crystal & space group & system & functional & remark & result & observed \\
\hline
InAl2P2As(100) slab & Imm2 & 4.0 Å thick film & PBEsol & - & valence band maximum below the vacuum level 5.69 eV & - \\
ditungsten carbide & P-31m & neutral carbon vacancy defect (VC) (site 2 of 2), 27-atom host supercell, W-rich regime & PET-MAD-S 1.6 (machine-learned potential) & - & defect formation energy 0.64 eV & - \\
Pd3P & Pnma & arsenic incorporated on the phosphorus sublattice (AsP), site fraction 1/8 & r²SCAN & - & substitution energy 0.65 eV & - \\
TaW3S8 & - & 2D form & PBE & - & DOS near E_F (about ±0.4 eV) 0.290 states/eV per atom & - \\
Ga2AlAs3(010) slab & Imm2 & 18.1 Å thick film & r2SCAN+D4 & - & electron affinity 4.16 eV & - \\
LaOBiTe2(110) slab & P4/nmm & 8.5 Å thick film & MACE-MPA-0 (machine-learned potential) & - & surface energy per unit area 0.40 J m⁻² & - \\
Ga2Al2N3As & Cm & lead incorporated on the gallium sublattice (PbGa) (3-fold site), 12.5% Pb-doped & LDA & doubtful & DOS near E_F (about ±0.4 eV) 0.087 states/eV per atom & - \\
AuBiAsCl & R3m & 2D form, 4 ML & vdW-DF-C09 & - & DOS near E_F (about ±0.2 eV) 0.647 states/eV per atom & - \\
6H-SiC & P63mc & - & PBE & - & computed largest spacing between adjacent energy levels near the Fermi level 2.098 eV; computed energy of the lowest unoccupied state relative to the highest occupied state 2.098 eV & band gap 2.86 eV (6H, 300 K) \\
germanium telluride & Ibam & 2D form, 2 ML & rev-vdW-DF2 & - & cleaving energy 0.20 J m⁻² & - \\
zinc-blende GaSb & F-43m & (110) surface, 17.1 Å film & LDA & - & surface energy per unit area 0.65 J m⁻² & - \\
MoSiC2(11-20) slab & P6_3mc & 4.6 Å thick film & r²SCAN & - & E_vac − E_F 4.72 eV & - \\
TiSi2O6 & C222 & nitrogen incorporated on the oxygen sublattice (NO) (next to 2 Si), 4.17% N-doped & PBEsol & - & net μ_spin per cell 1 Bohr magnetons; largest on-site spin moment 0.487 Bohr magnetons & - \\
zinc-blende GaP & F-43m & (110) surface, 7.7 Å film & PBE+D4 & doubtful: it includes the strain energy of another functional's geometry & surface energy per unit area 1.08 J m⁻² & surface energy 1.9 J/m² (zinc-blende, (110) face) \\
RuCo & P2/m & - & PW91 & - & DOS near E_F (about ±0.2 eV) 1.466 states/eV per atom; spin polarization around the Fermi energy -10.27 %; largest on-site spin moment 1.238 Bohr magnetons & - \\
KInTe2 & I4/mcm & - & PBE & - & cell parameter a 8.796 Å; lattice constant c 7.426 Å; theoretical density 4.730 g/cm3; mean NN distance 3.067 Å; minimum interatomic distance 2.852 Å & a = 8.52, c = 7.39 Å \\
palladium monosilicide & P2_13 & - & MACE-MPA-0 (machine-learned potential) & - & ΔE_f -0.40 eV atom⁻¹ & PdSi (Pnma): formation enthalpy -57.7 kJ/mol, or -0.299 eV/atom (298 K) \\
CdI2-type platinum dioxide & - & 2D form, 2 ML & HSE06@PBE & - & computed smallest direct gap 3.595 eV & - \\
TaWMo & I4mm & zirconium incorporated on the tantalum sublattice (ZrTa), site fraction 1/9 & r²SCAN & - & DOS near E_F (about ±0.4 eV) 0.441 states/eV per atom & - \\
Cd3Zn2S3Se2 & R3m & (11-20) surface, 8.1 Å film & Stillinger-Weber (force field) & - & surface energy per unit area 0.92 J m⁻² & - \\
Tl2ZnI2Cl2 & P2_1 & - & PET-OMAD-S (machine-learned potential) & - & bulk modulus K 13 GPa & - \\
bismuth oxyselenide & I4/mmm & - & PBE & - & computed smallest direct gap 1.322 eV & - \\
Li7Au2N3 & R-3m & - & PET-MAD-S 1.6 (machine-learned potential) & - & ΔE_f -0.40 eV atom⁻¹ & - \\
ordered SnS1.25Se0.75 & Cm & - & PBE+D3(BJ) & - & average volume per atom 23.8 Å3/atom & - \\
PtAl & P4/mmm & - & AM05 & - & DOS near E_F (about ±0.2 eV) 0.347 states/eV per atom; mean Fermi speed 8.767 10⁵ m/s & - \\
full-Heusler NbFe2Al & - & neutral niobium antisite on the aluminum site (NbAl), 32-atom supercell & WC & doubtful: the moment doesn't fit the electron count, so bands are partly filled on this k-mesh & net μ_spin per cell 1.772 Bohr magnetons; largest on-site spin moment 0.171 Bohr magnetons & - \\
rock-salt RbH & Fm-3m & (110) surface, 6.3 Å film & PBE+D3(BJ) & - & valence band maximum below the vacuum level 3.08 eV & - \\
ordered InSb0.25As0.75 & I-42m & - & PET-MAD-S 1.6 (machine-learned potential) & - & average volume per atom 23.9 Å3/atom & - \\
Sr2Cu3NiAs4 & C222 & - & PBE & - & ΔE_f -0.55 eV atom⁻¹ & - \\
HfTiCSi & Pmn2_1 & oxygen incorporated on the carbon sublattice (OC), 25% O-doped & MS2 & - & DOS near E_F (about ±0.4 eV) 0.461 states/eV per atom & - \\
GeSiS4 & I-4 & Ga substituting for Ge, 1 in 5 & r²SCAN & - & largest on-site spin moment 0.073 Bohr magnetons & - \\
lithium sodium carbonate & C2/m & - & PBE & - & largest normal-mode wavenumber at the simulation cell's Brillouin-zone center 1420 1/cm & - \\